Computed values

At the HSE06 hybrid DFT level, the Al–Sc complex (Al_Hf–Sc_Hf) in baddeleyite-type hafnium oxide (charge -1, spin 1/2, about C1 symmetry, nucleus: Hf with 7 O at 2.03 to 2.28 Å, 3.68 Å from the atom with the most spin) (remark: this charge is never the stable one; the isotropic part lacks core polarization) shows a principal component of A(¹⁷⁷Hf) with the smallest absolute value of -1.26 MHz, a principal component of A(¹⁷⁷Hf) with the second-largest magnitude of -3.95 MHz and a largest-magnitude principal value of the ¹⁷⁷Hf hyperfine tensor of -4.26 MHz.
According to DFT (PBEsol), the band of the Si-O stretch of OH bonded to Hf and Si (mixed with the bend of OH bonded to Si; motion of the slab's own bonds; one mode per cell) at the reacting site after the step O-HfCl3* + Me2NNH2 → O-HfCl2(NHNMe2)* + HCl (earlier: HfCl4 binds at O-H and loses Cl as HCl) on (101) surface of α-cristobalite SiO2 with 4.9 Q³ silanols/nm² (1.6 nm² per periodic cell) (remark: the product may have lower forms) has a ⟨d⟩ of the stretching bonds of 1.672 Å.
According to r²SCAN with half a core hole, an O atom (neighbours Ga at 1.83 Å (which has 4 O), Ga at 2.01 Å (6 O), In at 2.11 Å (5 O)) in In-Ga-O in the amorphous phase (In:Ga at. ratio 1:1) (defect-free, melt-quenched sample 5, broadened by 1 eV, energy scale aligned to the experimental peak of ZnO) (remark: such values missed their lab check; a learned potential made the glass) has an oxygen K-edge photoabsorption onset (defined by σ reaching 0.25 Mb) of 531.79 eV, an intensity-weighted mean energy of the O K-edge absorption (528–548 eV) of 538.98 eV, an E_peak (O K-edge XAS, peak 1 of 4) of 535.4 eV, a position of the 2nd of 4 oxygen K-edge absorption peaks of 537.4 eV, an energy of the 3rd of 4 absorption maxima at the oxygen K edge of 539.9 eV and a position of the 4th of 4 absorption peaks at the O K edge of 542.1 eV.
According to r2SCAN meta-GGA, vacancy-mediated Cd diffusion in tantalum nitride (P-6m2, #187) (on the N sublattice, in a pair with one N vacancy) (remark: not checked against measurements; may not be converged with the cell's size; a structure wasn't relaxed in its final electronic state; the host rearranges differently round the pair and the lone vacancy) has an E_b(solute–vacancy), with E_b > 0 for attraction of 0.90 eV.
According to r2SCAN meta-GGA, a Cd-for-C substitution in vanadium aluminum carbide (P6_3/mmc, #194) (remark: not checked against measurements) has a solution energy of Cd relative to bulk Cd and diamond of 9.00 eV.
According to optB88-vdW//rev-vdW-DF2, the RuAl(100) surface reaction RuCl4* → RuCl3* + Cl* (Al-terminated slab, 14.9 at./nm² of preadsorbed Al) (slab cell with a surface area of 1.07 nm²) (remark: the same calculation in rev-vdW-DF2 missed its lab check on clean surfaces' barriers; the saddle has no imaginary mode on a rigid slab; the layer is metastable; the saddle is mainly another motion than the bond's breaking) has an E_TS − E(gas-phase reactant) of -5.78 eV and a difference in gas-referenced transition-state energy between the covered and clean surfaces (covered − clean) of 0.69 eV.
According to HSE06 hybrid DFT, W on Ga's site near the interface of amorphous HfO2 on amorphous InGaZnO4 (6.1 Å into the amorphous InGaZnO4 from interface 1) (remark: one site in one model; shallow levels aren't counted; includes a wider rearrangement of the stack) has a q for E_VBM ≤ E_F ≤ E_CBM in a-InGaZnO4 of 3 e.
At the RPBE at r²SCAN's lattice level, the Be–C complex (Be_B–C_N) in boron nitride (F-43m, #216) (charge -1, C3v symmetry, atom: the defect's C, with 3 B and 1 Be as neighbours) shows a largest wavenumber from the one-atom partial Hessian (rest of the lattice frozen) of 983 cm⁻¹.
According to PBE0-D3(BJ)/SMD//B3LYP-D4, aqueous-phase scission of the zirconium–oxygen bond in Zr(OH)2F-OZr(OH)3 (a molecular model for ZrO2) by the F⁻ ion (microsolvated by 3 extra waters, 1 mol/L etchant, metal binds the entering ligand first) (remark: this method missed its lab check; includes the metal's uptake of water; the metal may hold too few waters; forms with a further bridge, which can be much lower, were left out) has a relative Gibbs energy of TS1 (Zr-F formation, 25 °C, separated reactants taken as zero) of -22.9 kJ/mol.
At the ωB97X-D3(BJ) level, the gas-phase WH2(O)F2···AlH3 adduct formed prior to ligand exchange to WH3(O)F and AlH2F (multiplicity = 1) shows a W-F internuclear distance for the bond broken in going from reactants to products of 1.86 Å, a Mayer bond index of the W-F bond that the reaction cleaves of 1.02, an Al-H internuclear distance for the bond broken in going from reactants to products of 1.80 Å, a Mayer bond index of the Al-H bond that the reaction cleaves of 0.35, a tungsten–hydrogen distance for the bond that the reaction forms of 1.82 Å and a MBO(W–H) for the bond formed during the reaction of 0.57.
At the LAK on r²SCAN geometries level, a Zn atom (bonded to 6 O at 2.07 to 2.21 Å) in a-In–Ga–Zn–O with cation ratio In:Ga:Zn = 2:1:1 (pristine, quenched model 8) (remark: such values missed their lab check; a learned potential made the glass) shows a ⁶⁷Zn quadrupolar coupling constant C_Q of 8.5 MHz.
At the LAK on r²SCAN geometries level, an O atom (bonded to 1 In and 2 Ga; 3.92 Å from the defect) at an O vacancy (charge +2; the missing O was bonded to 3 Ga; nearest metals Ga at 1.9 Å, Ga at 2.1 Å, Ga at 2.4 Å, Ga at 3.1 Å and In at 3.3 Å) in amorphous In-Ga oxide (In:Ga = 1:2) (remark: such values missed their lab check; a learned potential made the glass) shows an oxygen-17 quadrupolar coupling C_Q of 5.61 MHz.
According to optB88-vdW//rev-vdW-DF2, the reaction CH3CH(CH3)OH* → CH3CH(CH2)OH* + H* on Mo(110) precovered with 2.3 acac per nm² (1.75 nm² cell, acac: acetylacetonate) (remark: the same calculation in rev-vdW-DF2 missed its lab check on clean surfaces' barriers; the layer has a lower arrangement that the search missed; any barrier to entering the layer is left out) has an E_TS − E(gas-phase reactant) of 0.37 eV.
According to r²SCAN+rVV10, the reaction Si-H* + V(NMe2)4 → Si-V(NMe2)3* + HNMe2 (ligand exchange on a hydrogen-ended surface) on Si(100)-(2×1) with H-Si-Si-H surface dimers (in-plane supercell area 1.18 nm²) has a transition-state interatomic distance of the H–N bond made in the reaction of 1.36 Å, a transition-state interatomic distance of the V–Si bond made in the reaction of 4.36 Å, a d(Si–H) at the TS (bond cleaved) of 1.79 Å, a d(V–N) at the TS (bond cleaved) of 1.98 Å and a lower bound on ν‡ (imaginary mode, absolute value) of 936 cm⁻¹.
At the r²SCAN+rVV10 with HSE06 band edges level, La on Mo's site in 2H-MoTe2 (P63/mmc) (remark: this method missed its lab check) shows a highest stable charge q of 0.00 e.
At the HSE06 hybrid DFT level, the Hf–vacancy complex (Hf_Al–V_Al) in wurtzite aluminum nitride (P6_3mc, #186) (charge 0, spin 1, about Cs symmetry, nucleus: N with 4 Al at 1.89 to 1.90 Å, 2.89 Å from the atom with the most spin, mean of 2 alike) shows a ¹⁴N A-tensor eigenvalue of smallest magnitude of 0.87 MHz, a nitrogen-14 hyperfine interaction tensor eigenvalue with the middle absolute value of 0.87 MHz, a largest-magnitude principal component of the nitrogen-14 hyperfine interaction of 3.79 MHz and a part of the ¹⁴N hyperfine constant a_iso due to core-electron spin polarization of -0.87 MHz.
According to PBE0-D3(BJ)/SMD//B3LYP-D4, aqueous Si-O scission with H3PO4 as the etching species (Si(OH)F2-OSiH3 cluster for SiO2) (1 further explicit water, etchant at 1 mol/L, associative path) (remark: this method missed its lab check) has a free energy of activation ΔG_act (25 °C, max. rise from reactants or any prior minimum) of 55.0 kJ/mol and a log10 of the per-bond transition state theory rate in s⁻¹ at 25 °C in 1 M etchant of 3.2.
At the HSE06 ΔSCF on r²SCAN geometries level, a Ga atom (with a share of the trapped electrons; neighbours O at 1.89, 1.90 and 2.00 Å; nearest metal Ga at 2.65 Å; 1.51 Å from the defect) at an O vacancy (charge 0; the missing O was bonded to 2 Ga and 2 Zn; nearest metals Ga at 1.5 Å, Ga at 1.6 Å, Zn at 2.5 Å, Zn at 2.8 Å and Zn at 3.3 Å) in a-In–Ga–Zn–O with cation ratio In:Ga:Zn = 1:1:4 (remark: not checked against measurements; a learned potential made the glass; includes a lasting rearrangement of the glass) shows a gallium 2p core-level binding energy minus its mean value in the film without defects of -0.54 eV.
According to G0W0@ωB97X-D3(BJ)//ωB97X-D3(BJ), gaseous SiMe3(OPh) (name: trimethyl(phenoxy)silane) has a negative of the energy of occupied level 13 relative to vacuum, counted from the highest, degenerate levels grouped of 15.4 eV, a negative of the energy of occupied level 14 relative to vacuum, counted from the highest, degenerate levels grouped of 15.5 eV, a negative of the energy of occupied level 15 relative to vacuum, counted from the highest, degenerate levels grouped of 16.6 eV, a negative of the energy of occupied level 16 relative to vacuum, counted from the highest, degenerate levels grouped of 17.8 eV, a negative of the energy of occupied level 17 relative to vacuum, counted from the highest, degenerate levels grouped of 19.5 eV and a negative of the energy of occupied level 18 relative to vacuum, counted from the highest, degenerate levels grouped of 19.8 eV.
According to RPBE-D3//r²SCAN+rVV10, SiMe3Cl adsorbed on hydroxylated monoclinic ZrO2(-111), with 2.3 terminal OH, 2.3 bridging OH and 2.3 H2O per nm² (not dissociated, surface concentration 0.75E14 cm-2) (remark: not checked against measurements; at best metastable, as a reacted form is lower in r2SCAN+rVV10) has a binding energy to the surface (negative if bound) of -0.57 eV.
At the LAK on r²SCAN geometries level, an O atom (bonded to 1 In and 2 Ga; 3.39 Å from the defect) at interstitial H (charge +1; as a hydroxyl; nearest metals Ga at 2.5 Å, In at 2.6 Å, In at 2.7 Å, Ga at 2.9 Å and Zn at 3.0 Å) in a-In–Ga–Zn–O with cation ratio In:Ga:Zn = 1:1:2 (remark: such values missed their lab check; a learned potential made the glass) shows an oxygen-17 quadrupolar coupling C_Q of 6.06 MHz.
At the r²SCAN with half a core hole level, an O atom (neighbours Ga at 1.84 Å (which has 4 O), Ga at 1.89 Å (4 O), Zn at 1.96 Å (4 O)) in a-In–Ga–Zn–O with cation ratio In:Ga:Zn = 1:4:1 (defect-free, melt-quenched sample 7, broadened by 1 eV, energy scale aligned to the experimental peak of ZnO) (remark: not checked against measurements; a learned potential made the glass) shows a maximum cross-section σ_max of the 1st of 3 O K-edge absorption peaks of 1.17 Mb, an absolute height of the 2nd of 3 peaks in the oxygen K-edge absorption spectrum of 1.33 Mb and a σ_peak (O K-edge XAS, peak 3 of 3) of 1.08 Mb.
At the DD-RSH-CAM level, interstitial Ag in cubic La2O3 (Ia-3) shows a distance between Ag and its nearest neighbor O in the +3 charge state of 2.01 Å, a distance between Ag and its nearest neighbor O in the +2 charge state of 2.23 Å, a distance between Ag and its nearest neighbor O in the +1 charge state of 2.16 Å and a distance between Ag and its nearest neighbor O in the -1 charge state of 2.76 Å.
According to r²SCAN+rVV10, a gain peak (mostly the O-H stretch of weakly hydrogen-bonded OH bonded to Si) in the infrared difference spectrum (after less before, reacting groups only, field normal to the surface, 20 cm-1 line width) of the step O-H* + MoO2Cl2 → O-MoO2Cl* + HCl on OH-terminated 4H-SiC(0001) (one OH per surface Si atom) (1.0 nm² per periodic cell) (remark: an idealized termination; the product may have lower forms) has a harmonic frequency of 3697 cm⁻¹.